Calculated properties

[DFT (r2SCAN)] ZnNi4 in I4/m, tetragonal: cell volume per atom = 10.9 Å³/atom